{"compound": "SnSi3C2Ge2", "space_group": "Pmm2", "system": "As substituting for Ge (2-fold site), under +3% of biaxial strain in the (001) plane (on the ordered crystal's own axes), 1 in 8", "method": "DFT-PBEsol", "lattice parameter along the a axis [angstrom]": 3.222, "b-axis lattice constant [angstrom]": 8.071, "cell length c [angstrom]": 5.302, "average bond length at the dopant site (2 nearest neighbors) [angstrom]": 2.462, "relative change in mean atomic volume [%]": 0.228}
{"compound": "Cu2Sb (dicopper antimonide)", "space_group": "P4/nmm", "system": "(100) facet, 8.1 Å film", "method": "revPBE", "remark": "doubtful: it includes the strain energy of another functional's geometry", "surface energy σ [J/m²]": 0.7}
{"compound": "Au", "space_group": "Im-3m", "system": "Cu substituting for Au, 1 in 32", "method": "DFT-r2SCAN", "remark": "doubtful: it includes the strain energy of another functional's geometry", "substitution energy E_sub [eV]": 0.0}
{"compound": "Ta5NbN6", "space_group": "P-62m", "method": "TPSS", "DOS within ~0.4 eV of EF [states/eV per atom]": 0.110}
{"compound": "CsInI2", "space_group": "P-3m1", "system": "(10-10) surface, 17.9 Å film", "method": "DFT-PBEsol", "electron affinity χ [eV]": 2.8}
{"compound": "Hf3C2N", "space_group": "Immm", "method": "SCAN", "remark": "doubtful: it includes the strain energy of another functional's geometry", "E_mix (ref. HfN and HfC, both Fm-3m) [meV atom⁻¹]": -75.14}
{"compound": "Si2CGe", "space_group": "P3m1", "system": "(11-20) facet, 5.2 Å film", "method": "DFT-PBEsol", "work function φ [eV]": 4.7}
{"compound": "rock-salt lutetium monosulfide", "space_group": "Fm-3m", "system": "titanium-on-lutetium substitution, 1 in 16", "method": "DFT-PBEsol", "remark": "doubtful", "net μ_spin per cell [μB]": 0.761, "largest atomic spin magnetic moment [μB]": 0.578}
{"compound": "NbNiSi", "space_group": "F-43m", "system": "(110) surface, 7.9 Å film", "method": "DFT-PBE", "DOS within ~0.2 eV of EF [states/eV per atom]": 0.420}
{"compound": "Ca4In4SbAs3", "space_group": "R3m", "system": "neutral As vacancy, 24-atom cell, from the pure elements", "method": "DFT-PBE", "remark": "doubtful: it includes the strain energy of another functional's geometry", "defect formation enthalpy ΔHf [eV]": 2.1}
{"compound": "HgZnSeTe", "space_group": "R3m", "system": "(11-20) surface, 6.4 Å film", "method": "DFT-PBE", "remark": "doubtful: it includes the strain energy of another functional's geometry", "surface energy σ [J/m²]": 0.2}
{"compound": "ZnTe", "space_group": "F-43m", "system": "(110) surface, 12.7 Å film", "method": "HSE06@PBE", "electron affinity χ [eV]": 3.0, "expt.": "ZnTe (zincblende, F-43m): electron affinity = 3.53 eV (300 K)"}